When substitutional Rh on the Ta site 0.9 Å below the N-terminated ε-TaN(10-11) surface is calculated with r2SCAN+rVV10 on rescaled rev-vdW-DF2 geometries (remark: the same calculation in rev-vdW-DF2 missed its lab check on pure metals; a host atom moved far off its site), the substitution energy (Rh taken from solid Rh, Ta returned to solid Ta) is 2.08 eV and the segregation energy (from the like site 3.3 Å deep, negative if this site is favored) is -1.19 eV.
When substitutional Sc at a lattice site 0.8 Å below the stepped Ru(10-15) surface is calculated with BEEF-vdW on rescaled rev-vdW-DF2 geometries (remark: the same calculation in rev-vdW-DF2 missed its lab check on pure metals), the substitution energy (Sc taken from solid Sc, Ru returned to solid Ru) is -1.79 eV and the segregation energy (from the like site 3.9 Å deep, negative if this site is favored) is -1.18 eV.
When Hf in place of one Mo atom in the top plane of the Mo(111) surface is calculated with BEEF-vdW on rescaled rev-vdW-DF2 geometries (remark: the same calculation in rev-vdW-DF2 missed its lab check on pure metals), the substitution energy (Hf taken from solid Hf, Mo returned to solid Mo) is -0.72 eV and the segregation energy (from the like site 5.2 Å deep, negative if this site is favored) is -0.59 eV.
We ran r2SCAN+rVV10 on rescaled rev-vdW-DF2 geometries on Pd in place of one Si atom 2.7 Å below the Si-terminated hexagonal MoSi2(10-11) surface (remark: the same calculation in rev-vdW-DF2 missed its lab check on pure metals) and found that its substitution energy (Pd taken from solid Pd, Si returned to solid Si) is 1.16 eV and its segregation energy (from the like site 4.5 Å deep, negative if this site is favored) is -0.37 eV.
We ran BEEF-vdW on rescaled rev-vdW-DF2 geometries on the Si-terminated Mo₃Si(110) slab with Nb substituted at one Si site 3.2 Å below the surface (remark: the same calculation in rev-vdW-DF2 missed its lab check on pure metals) and found that its substitution energy (Nb taken from solid Nb, Si returned to solid Si) is 1.95 eV.
When one platinum atom incorporated on the titanium sublattice of TiSi at 0.4 Å below the Si/Ti-terminated (210) face (setting with a > c > b) is calculated with r2SCAN+rVV10 on rescaled rev-vdW-DF2 geometries (remark: the same calculation in rev-vdW-DF2 missed its lab check on pure metals), the substitution energy (Pt taken from solid Pt, Ti returned to solid Ti) is 0.02 eV and the segregation energy (from the like site 5.1 Å deep, negative if this site is favored) is -1.86 eV.